Computed values

HISS predicts that a C dangling bond back-bonded to three Si atoms near the Al2O3/4H-SiC(0001) interface (0.9 Å into the 4H-SiC from interface 2, the C face, (000-1), of 4H-SiC against Al2O3, total charge 0, reaction: C-H → bare C + H on a nearby anion) (remark: one path at one site in one model; the same calculation in HSE06 missed its lab check) has a reaction energy, ΔE of 3.28 eV.

PBEsol ΔSCF on r2SCAN+rVV10 geometries predicts that an Al atom (in CH3AlCl; bonded to C and Cl, and to 2 O of the surface) of reacted AlMe2Cl (split into CH3AlCl (on O) and C2H6 (with CH3 from the slab, with no bond to the surface)) on low-cristobalite SiO2(101) covered with OCH3 at an areal density of 4.9 nm⁻² (coverage 0.61 per nm²) (remark: its lab check passed, but had no case like this; its calibration, in a metal, may not carry over; other products may be lower) has an Al 2p3/2 binding energy (referenced to the vacuum level of the adsorbate-free surface, calibrated to one measured line) of 78.59 eV.